Calculated properties

Formula  Symmetry  Theory  Result
Tl4Mg3SnF12  Im-3m  r2SCAN  electric field gradient Vzz at Sn 0.00 ×10²¹ V/m²
NaBiCoF6  P-31c  r2SCAN+U  electric field gradient Vzz at F 7.59 ×10²¹ V/m²; F quadrupolar asymmetry parameter ηQ 0.39
K3LuIr2O9  P63/mmc  r2SCAN  electric field gradient Vzz at Lu 6.10 ×10²¹ V/m²; Lu quadrupolar asymmetry parameter ηQ 0.00; magnitude of the Lu quadrupole coupling constant 515 MHz; highest ν_NQR(Lu) 110 MHz
Fe2Rh  Cmcm  r2SCAN  electric field gradient Vzz at Rh 0.46 ×10²¹ V/m²; Rh quadrupolar asymmetry parameter ηQ 0.34
Lu4Os7Ge6  Im-3m  r2SCAN  electric field gradient Vzz at Lu 34.1 ×10²¹ V/m²; Lu quadrupolar asymmetry parameter ηQ 0.00; magnitude of the Lu quadrupole coupling constant 2874 MHz; highest ν_NQR(Lu) 616 MHz; electric field gradient Vzz at Ge -1.25 ×10²¹ V/m²; Ge quadrupolar asymmetry parameter ηQ 0.00
PdV4S8  I-4m2  r2SCAN  electric field gradient Vzz at V 0.79 ×10²¹ V/m²; V quadrupolar asymmetry parameter ηQ 0.68; magnitude of the V quadrupole coupling constant 0.998 MHz; highest ν_NQR(V) 0.203 MHz
K2InGaO4  I-4  r2SCAN  electric field gradient Vzz at In 7.65 ×10²¹ V/m²; In quadrupolar asymmetry parameter ηQ 0.00; magnitude of the In quadrupole coupling constant 143 MHz; highest ν_NQR(In) 23.8 MHz; electric field gradient Vzz at Ga 4.15 ×10²¹ V/m²; Ga quadrupolar asymmetry parameter ηQ 0.00
CsLiAm2O4  Cmcm  r2SCAN  electric field gradient Vzz at Cs 9.67 ×10²¹ V/m²; Cs quadrupolar asymmetry parameter ηQ 0.62; magnitude of the Cs quadrupole coupling constant 0.802 MHz; highest ν_NQR(Cs) 0.165 MHz; electric field gradient Vzz at Li 0.22 ×10²¹ V/m²; Li quadrupolar asymmetry parameter ηQ 0.42
HfZrMoPd  P4mm  r2SCAN  electric field gradient Vzz at Pd -9.55 ×10²¹ V/m²; Pd quadrupolar asymmetry parameter ηQ 0.00; magnitude of the Pd quadrupole coupling constant 152 MHz; highest ν_NQR(Pd) 45.7 MHz
Sb3AsTe3  R-3m  r2SCAN+rVV10  electric field gradient Vzz at As -5.90 ×10²¹ V/m²; As quadrupolar asymmetry parameter ηQ 0.00; magnitude of the As quadrupole coupling constant 44.4 MHz; highest ν_NQR(As) 22.2 MHz
CdCr2(P2O7)2  P-1  r2SCAN+U  electric field gradient Vzz at Cd 11.7 ×10²¹ V/m²; Cd quadrupolar asymmetry parameter ηQ 0.98
C2H8N10O4  P21/c  r2SCAN+rVV10  electric field gradient Vzz at C 1.33 ×10²¹ V/m²; C quadrupolar asymmetry parameter ηQ 0.66
Tl2InVBr6  P-1  r2SCAN+U+rVV10  electric field gradient Vzz at V 6.69 ×10²¹ V/m²; V quadrupolar asymmetry parameter ηQ 0.47; magnitude of the V quadrupole coupling constant 8.41 MHz; highest ν_NQR(V) 1.76 MHz
VMn2Co3  Cmmm  r2SCAN  electric field gradient Vzz at V 0.56 ×10²¹ V/m²; V quadrupolar asymmetry parameter ηQ 0.82; magnitude of the V quadrupole coupling constant 0.701 MHz; highest ν_NQR(V) 0.139 MHz
NaAm(CO3)2  Pmc21  r2SCAN  electric field gradient Vzz at Na 1.12 ×10²¹ V/m²; Na quadrupolar asymmetry parameter ηQ 0.90; magnitude of the Na quadrupole coupling constant 2.83 MHz; highest ν_NQR(Na) 1.59 MHz
Sr2AgAu3Zn4  P-4m2  r2SCAN  electric field gradient Vzz at Sr 1.25 ×10²¹ V/m²; Sr quadrupolar asymmetry parameter ηQ 0.46; magnitude of the Sr quadrupole coupling constant 9.24 MHz; highest ν_NQR(Sr) 1.51 MHz; electric field gradient Vzz at Ag 6.56 ×10²¹ V/m²; Ag quadrupolar asymmetry parameter ηQ 0.00
YMgIr  Pnma  r2SCAN  electric field gradient Vzz at Y 3.59 ×10²¹ V/m²; Y quadrupolar asymmetry parameter ηQ 0.09; electric field gradient Vzz at Mg -0.71 ×10²¹ V/m²; Mg quadrupolar asymmetry parameter ηQ 0.17; magnitude of the Mg quadrupole coupling constant 3.40 MHz; highest ν_NQR(Mg) 1.01 MHz
Cr5MnCo6  Cmmm  r2SCAN  electric field gradient Vzz at Mn -0.17 ×10²¹ V/m²; Mn quadrupolar asymmetry parameter ηQ 0.92; magnitude of the Mn quadrupole coupling constant 1.35 MHz; highest ν_NQR(Mn) 0.361 MHz
Y2Nb4Al3C3  C2/c  r2SCAN  electric field gradient Vzz at Y 4.50 ×10²¹ V/m²; Y quadrupolar asymmetry parameter ηQ 0.49
Cs2Tl4O7  P-31m  r2SCAN  electric field gradient Vzz at Cs -9.89 ×10²¹ V/m²; Cs quadrupolar asymmetry parameter ηQ 0.00; magnitude of the Cs quadrupole coupling constant 0.820 MHz; highest ν_NQR(Cs) 0.176 MHz
Ti4GaSnC2  P-6m2  r2SCAN  electric field gradient Vzz at Ga -15.7 ×10²¹ V/m²; Ga quadrupolar asymmetry parameter ηQ 0.00; magnitude of the Ga quadrupole coupling constant 65.1 MHz; highest ν_NQR(Ga) 32.6 MHz; electric field gradient Vzz at Sn -29.8 ×10²¹ V/m²; Sn quadrupolar asymmetry parameter ηQ 0.00
CsKZrCl6  P-31c  r2SCAN+rVV10  electric field gradient Vzz at Cs 2.97 ×10²¹ V/m²; Cs quadrupolar asymmetry parameter ηQ 0.00; magnitude of the Cs quadrupole coupling constant 0.246 MHz; highest ν_NQR(Cs) 0.053 MHz; electric field gradient Vzz at K 1.04 ×10²¹ V/m²; K quadrupolar asymmetry parameter ηQ 0.00
CaIrGa  Pnma  r2SCAN  electric field gradient Vzz at Ca -1.37 ×10²¹ V/m²; Ca quadrupolar asymmetry parameter ηQ 0.70; magnitude of the Ca quadrupole coupling constant 1.35 MHz; highest ν_NQR(Ca) 0.275 MHz; electric field gradient Vzz at Ga 4.92 ×10²¹ V/m²; Ga quadrupolar asymmetry parameter ηQ 0.47
Ca3Au2Sn2  C2/m  r2SCAN  electric field gradient Vzz at Sn 13.8 ×10²¹ V/m²; Sn quadrupolar asymmetry parameter ηQ 0.20